First-principles data

[r2SCAN meta-GGA] cesium dodecahydro-closo-dodecaborate (Fm-3, no. 202): number of electrons in occupied 5p states per Cs atom = 6.0, centre of gravity of the occupied Cs 5p states with respect to the top of the valence band = -5.97 eV, number of electrons in occupied 2p states per B atom = 2.4, centre of gravity of the occupied B 2p states with respect to the top of the valence band = -2.08 eV, number of electrons in occupied 1s states per H atom = 1.0, centre of gravity of the occupied H 1s states with respect to the top of the valence band = -2.25 eV
[r2SCAN meta-GGA] Y12Ni6In (Im-3, no. 204): number of electrons in occupied 4d states per Y atom = 2.1, mean energy of the filled yttrium 4d states measured from the Fermi level = -1.53 eV, number of electrons in occupied 3d states per Ni atom = 8.9, mean energy of the filled nickel 3d states measured from the Fermi level = -2.03 eV, number of electrons in occupied 5s states per In atom = 1.2, mean energy of the filled indium 5s states measured from the Fermi level = -5.53 eV
[r2SCAN meta-GGA] Nb2Rh9Ga (P4/mmm, no. 123): number of electrons in occupied 4p states per Ga atom = 2.1, mean energy of the filled gallium 4p states measured from the Fermi level = -3.95 eV
[r2SCAN meta-GGA] LaCuAgZn3 (P-6m2, no. 187): number of electrons in occupied 4d states per Ag atom = 9.8, mean energy of the filled silver 4d states measured from the Fermi level = -5.42 eV, number of electrons in occupied 3d states per Zn atom = 10, mean energy of the filled zinc 3d states measured from the Fermi level = -7.38 eV
[r2SCAN meta-GGA] CaAgAl (P-62m, no. 189): number of electrons in occupied 4d states per Ag atom = 9.8, mean energy of the filled silver 4d states measured from the Fermi level = -5.42 eV, number of electrons in occupied 3p states per Al atom = 2.8, mean energy of the filled aluminum 3p states measured from the Fermi level = -2.33 eV
[r2SCAN+rVV10] Pb2HgO2Cl2 (C2/m, no. 12): number of electrons in occupied 2p states per O atom = 5.0, centre of gravity of the occupied O 2p states with respect to the top of the valence band = -2.93 eV, number of electrons in occupied 3p states per Cl atom = 5.6, centre of gravity of the occupied Cl 3p states with respect to the top of the valence band = -2.15 eV
[r2SCAN meta-GGA] Ba2Zn5In3 (P-4m2, no. 115): number of electrons in occupied 5p states per In atom = 2.7, mean energy of the filled indium 5p states measured from the Fermi level = -2.47 eV
[r2SCAN meta-GGA] SrMn2Si2 (I4/mmm, no. 139): number of electrons in occupied 3d states per Mn atom = 5.6, mean energy of the filled manganese 3d states measured from the Fermi level = -3.19 eV, number of electrons in occupied 3p states per Si atom = 3.6, mean energy of the filled silicon 3p states measured from the Fermi level = -2.81 eV
[r2SCAN+rVV10] YAsS3 (Ama2, no. 40): number of electrons in occupied 4d states per Y atom = 1.6, number of electrons in occupied 4s states per As atom = 1.8, centre of gravity of the occupied As 4s states with respect to the top of the valence band = -10.28 eV, number of electrons in occupied 4p states per As atom = 2.7, number of electrons in occupied 3p states per S atom = 4.6, centre of gravity of the occupied S 3p states with respect to the top of the valence band = -2.51 eV
[r2SCAN meta-GGA] Ba2ScPt4Sn3 (P-4m2, no. 115): number of electrons in occupied 5s states per Sn atom = 1.5, mean energy of the filled tin 5s states measured from the Fermi level = -7.66 eV, number of electrons in occupied 5p states per Sn atom = 3.0, mean energy of the filled tin 5p states measured from the Fermi level = -3.06 eV
[r2SCAN+rVV10] C6H9N3O2 (P212121, no. 19): number of electrons in occupied 2p states per C atom = 2.6, centre of gravity of the occupied C 2p states with respect to the top of the valence band = -5.35 eV, number of electrons in occupied 1s states per H atom = 0.6, centre of gravity of the occupied H 1s states with respect to the top of the valence band = -6.67 eV, number of electrons in occupied 2p states per O atom = 4.7, centre of gravity of the occupied O 2p states with respect to the top of the valence band = -3.08 eV
[r2SCAN+rVV10] RbKSiTeS2 (C2/m, no. 12): number of electrons in occupied 4p states per Rb atom = 6.0, centre of gravity of the occupied Rb 4p states with respect to the top of the valence band = -10.51 eV, number of electrons in occupied 3p states per K atom = 6.0, centre of gravity of the occupied K 3p states with respect to the top of the valence band = -13.44 eV, number of electrons in occupied 3p states per Si atom = 2.3, number of electrons in occupied 5s states per Te atom = 1.8
[r2SCAN meta-GGA] La4O3Br4 (Pmm2): number of electrons in occupied 4p states per Br atom = 5.4, centre of gravity of the occupied Br 4p states with respect to the top of the valence band = -5.16 eV
[r2SCAN meta-GGA] PdAgAu (C2/m, no. 12): number of electrons in occupied 4d states per Pd atom = 9.5, mean energy of the filled palladium 4d states measured from the Fermi level = -2.10 eV, number of electrons in occupied 4d states per Ag atom = 9.9, mean energy of the filled silver 4d states measured from the Fermi level = -4.51 eV, number of electrons in occupied 5d states per Au atom = 9.8, mean energy of the filled gold 5d states measured from the Fermi level = -4.15 eV
[r2SCAN meta-GGA] UNTe (P4/nmm, no. 129): number of electrons in occupied 6d states per U atom = 2.1, mean energy of the filled uranium 6d states measured from the Fermi level = -4.04 eV, number of electrons in occupied 5f states per U atom = 2.8, mean energy of the filled uranium 5f states measured from the Fermi level = -1.44 eV, number of electrons in occupied 2p states per N atom = 3.6, mean energy of the filled nitrogen 2p states measured from the Fermi level = -3.93 eV
[r2SCAN+rVV10] HgTeI (C2/m, no. 12): number of electrons in occupied 5p states per I atom = 5.5, centre of gravity of the occupied I 5p states with respect to the top of the valence band = -2.09 eV
[r2SCAN+rVV10] Cs2PaAt6 (Fm-3m): number of electrons in occupied 5p states per Cs atom = 6.0, centre of gravity of the occupied Cs 5p states with respect to the top of the valence band = -9.04 eV, number of electrons in occupied 6d states per Pa atom = 2.5, centre of gravity of the occupied Pa 6d states with respect to the top of the valence band = -3.74 eV, number of electrons in occupied 5f states per Pa atom = 1.9, centre of gravity of the occupied Pa 5f states with respect to the top of the valence band = -0.78 eV
[r2SCAN meta-GGA] BaPd2Si (Cmcm, no. 63): number of electrons in occupied 5p states per Ba atom = 6.0, mean energy of the filled barium 5p states measured from the Fermi level = -14.17 eV, number of electrons in occupied 4d states per Pd atom = 9.4, mean energy of the filled palladium 4d states measured from the Fermi level = -3.51 eV, number of electrons in occupied 3p states per Si atom = 3.1, mean energy of the filled silicon 3p states measured from the Fermi level = -3.40 eV
[r2SCAN meta-GGA] KZn4(BO3)3 (P2/c): number of electrons in occupied 3p states per K atom = 6.0, centre of gravity of the occupied K 3p states with respect to the top of the valence band = -11.94 eV, number of electrons in occupied 3d states per Zn atom = 9.9, centre of gravity of the occupied Zn 3d states with respect to the top of the valence band = -4.37 eV, number of electrons in occupied 2p states per B atom = 1.0, centre of gravity of the occupied B 2p states with respect to the top of the valence band = -4.74 eV
[r2SCAN+U] Sr2Co2O5 (Pm, no. 6): number of electrons in occupied 3d states per Co atom = 7.0, mean energy of the filled cobalt 3d states measured from the Fermi level = -4.10 eV, number of electrons in occupied 2p states per O atom = 5.2, mean energy of the filled oxygen 2p states measured from the Fermi level = -2.72 eV
[r2SCAN meta-GGA] Sc3Pd12Ga (P4/mmm): number of electrons in occupied 3d states per Sc atom = 1.7, mean energy of the filled scandium 3d states measured from the Fermi level = -2.57 eV, number of electrons in occupied 4d states per Pd atom = 9.3, mean energy of the filled palladium 4d states measured from the Fermi level = -2.73 eV, number of electrons in occupied 4s states per Ga atom = 1.3, mean energy of the filled gallium 4s states measured from the Fermi level = -6.13 eV
[r2SCAN+rVV10] Y4PTe3 (Cmmm, no. 65): number of electrons in occupied 4d states per Y atom = 2.2, number of electrons in occupied 3p states per P atom = 3.9, mean energy of the filled phosphorus 3p states measured from the Fermi level = -3.58 eV, number of electrons in occupied 5s states per Te atom = 1.6, mean energy of the filled tellurium 5s states measured from the Fermi level = -12.62 eV, number of electrons in occupied 5p states per Te atom = 4.6
[r2SCAN meta-GGA] Sr5AuP (P21/m, no. 11): number of electrons in occupied 5d states per Au atom = 9.9, mean energy of the filled gold 5d states measured from the Fermi level = -4.63 eV, number of electrons in occupied 3p states per P atom = 5.0, mean energy of the filled phosphorus 3p states measured from the Fermi level = -2.08 eV
[r2SCAN+rVV10] Y2OTe2 (C2/m, no. 12): number of electrons in occupied 4d states per Y atom = 1.7, centre of gravity of the occupied Y 4d states with respect to the top of the valence band = -3.48 eV, number of electrons in occupied 2p states per O atom = 4.9, centre of gravity of the occupied O 2p states with respect to the top of the valence band = -4.55 eV, number of electrons in occupied 5s states per Te atom = 1.7, centre of gravity of the occupied Te 5s states with respect to the top of the valence band = -10.76 eV
[r2SCAN meta-GGA] K2MgZn3F12 (R-3m, no. 166): number of electrons in occupied 3p states per K atom = 6.0, mean energy of the filled potassium 3p states measured from the Fermi level = -10.77 eV, number of electrons in occupied 3d states per Zn atom = 9.7, mean energy of the filled zinc 3d states measured from the Fermi level = -4.24 eV, number of electrons in occupied 2p states per F atom = 5.7, mean energy of the filled fluorine 2p states measured from the Fermi level = -2.27 eV
[r2SCAN meta-GGA] MnRhPtGa (Pmmm, no. 47): number of electrons in occupied 4s states per Ga atom = 1.2, mean energy of the filled gallium 4s states measured from the Fermi level = -7.55 eV, number of electrons in occupied 4p states per Ga atom = 2.3, mean energy of the filled gallium 4p states measured from the Fermi level = -4.29 eV
[r2SCAN meta-GGA] Zr3Ni8Pt (R3m): number of electrons in occupied 4d states per Zr atom = 3.2, mean energy of the filled zirconium 4d states measured from the Fermi level = -2.84 eV, number of electrons in occupied 3d states per Ni atom = 8.8, mean energy of the filled nickel 3d states measured from the Fermi level = -2.11 eV, number of electrons in occupied 5d states per Pt atom = 9.0, mean energy of the filled platinum 5d states measured from the Fermi level = -3.48 eV
[r2SCAN+rVV10] C13H8CuF3N2Se (C2/m, no. 12): number of electrons in occupied 2p states per N atom = 3.3, centre of gravity of the occupied N 2p states with respect to the top of the valence band = -5.89 eV, number of electrons in occupied 1s states per H atom = 0.6, centre of gravity of the occupied H 1s states with respect to the top of the valence band = -7.32 eV, number of electrons in occupied 3d states per Cu atom = 9.7, centre of gravity of the occupied Cu 3d states with respect to the top of the valence band = -1.55 eV
[r2SCAN meta-GGA] La6Ir3As (P21/m, no. 11): number of electrons in occupied 5d states per La atom = 2.1, mean energy of the filled lanthanum 5d states measured from the Fermi level = -2.36 eV, number of electrons in occupied 4f states per La atom = 0.2, mean energy of the filled lanthanum 4f states measured from the Fermi level = -2.25 eV, number of electrons in occupied 5d states per Ir atom = 8.0, mean energy of the filled iridium 5d states measured from the Fermi level = -2.71 eV
[r2SCAN meta-GGA] Y3Fe2Ge4 (C2/m, no. 12): number of electrons in occupied 4d states per Y atom = 2.2, mean energy of the filled yttrium 4d states measured from the Fermi level = -2.59 eV, number of electrons in occupied 3d states per Fe atom = 6.8, mean energy of the filled iron 3d states measured from the Fermi level = -2.50 eV, number of electrons in occupied 4s states per Ge atom = 1.4, mean energy of the filled germanium 4s states measured from the Fermi level = -9.01 eV
[r2SCAN meta-GGA] K2PbSi4O10 (P-1, no. 2): number of electrons in occupied 3p states per Si atom = 0.9, centre of gravity of the occupied Si 3p states with respect to the top of the valence band = -5.40 eV, number of electrons in occupied 2p states per O atom = 5.2, centre of gravity of the occupied O 2p states with respect to the top of the valence band = -3.44 eV
[r2SCAN+rVV10] NaLiSr2Br6 (R3, no. 146): number of electrons in occupied 4p states per Br atom = 5.8, centre of gravity of the occupied Br 4p states with respect to the top of the valence band = -0.97 eV